## La4AgTe3 (space group P2/c, no. 13)
Boltzmann equation in r2SCAN results
mean relative phonon linewidth at room temperature (r2SCAN): 0.8 %

## HfGeO4 (space group I41/a)
r2SCAN+rVV10 results
interband spacing to the next-higher band at the electron band edge: 0.79 eV
smallest separation ΔE_min to the next band for near-edge hole states: 0.00 eV
effective hole mass m_h* along the direction of smallest mass: 2.30 mₑ
effective hole mass m_h* along the direction of largest mass: 30.52 mₑ
depth of the highest opposite-spin valence state below the valence band maximum: 0.00 eV
splitting between the top two valence bands at the VBM: 0.00 eV

## ThCo2Ni3 (space group Cmmm, no. 65)
DFT-r2SCAN results
highest magnetic moment on any atom: 1.68 μB
μ_0M_s: 0.48 T
absolute spin polarisation at the Fermi level: 59 %
magnetic energy difference ΔE = E_other − E_FM (lowest-energy other order): 19 meV per magnetic atom

## In3Se (space group R-3m, no. 166)
r2SCAN+rVV10, for the best-conducting or the mean polarisation results
lowest plasmon energy for the electric field along the most conductive direction or averaged over directions: 12.66 eV

## Sr2IrO5 (space group Pnma, no. 62)
DFT-r2SCAN results
highest magnetic moment on any atom: 1.03 μB
μ_0M_s: 0.00 T
magnetic energy difference ΔE = E_other − E_FM (lowest-energy other order): -53 meV per magnetic atom

## elpasolite Cs2NaScF6 (space group Fm-3m)
DFT-r2SCAN results
magnetization M: 0.00 μB per atom

## GaAlAsP (space group R3m, no. 160)
DFT-r2SCAN results
volume: 21.6 A^3/atom

## NbBe2 (space group P63/mmc), (11-20) surface
r2SCAN+rVV10 results
surface formation energy: 2.86 J m-2

## KNb3O8 (space group Cmcm)
DFT-r2SCAN results
magnetization M: 0.00 μB per atom

## MnAlSbO5 (space group Pbam, no. 55), (111) facet
r2SCAN+U results
surface formation energy: 0.65 J m-2

## stannite Cu2CdGeTe4
Boltzmann equation in r2SCAN+rVV10 results
wave-like tunneling fraction of the lattice thermal conductivity at room temperature from the Boltzmann transport equation with r2SCAN: 1.64 %
κ_L anisotropy (max/min) at room temperature from the r²SCAN phonon BTE: 1.28
300 K lattice thermal conductivity (LTC) in the lowest-κ direction from r2SCAN Boltzmann transport calculations: 4.33 W/(m K)
average frequency-normalised phonon broadening at room temperature from r2SCAN including dispersion interactions: 1.7 %
mean κ_lat at room temperature obtained by solving the phonon Boltzmann equation with r2SCAN force constants: 5.14 W/(m K)

## HfMnCo4 (space group F-43m, no. 216)
DFT-r2SCAN results
formation energy: -0.26 eV/atom